Calculated properties

* hydroxylated anatase TiO2(001), with 4.7 terminal OH per nm², surface Ti atom (bonded to 5 O, and to N of the adsorbate; 1.5 Å below the adsorbate-free surface's top heavy atom) beside intact adsorbed pyridine, coverage 0.78 per nm²: r²SCAN on r²SCAN+rVV10 geometries (remark: the real surface's full reconstruction is left out) net Bader charge of the titanium atom in the ground state 2.32 e, atoms-in-molecules (AIM) charge on Ti with the core vacancy present and its charge counted 2.11 e
* clean TiN(100), surface Ti atom (bonded to 5 N, and to N of the adsorbate; 0.2 Å above the adsorbate-free surface's top heavy atom) beside the adsorbed product of the step SiMe3(NHSiMe3) → SiMe3* + NHSiMe3*, adsorbed at a surface density of 0.86 × 10¹⁴ per cm²: r²SCAN on r²SCAN+rVV10 geometries (remark: the program warned about the relaxation's electronic state; the product may have lower forms) net Bader charge of the titanium atom in the ground state 1.97 e, atoms-in-molecules (AIM) charge on Ti with the core vacancy present and its charge counted 1.60 e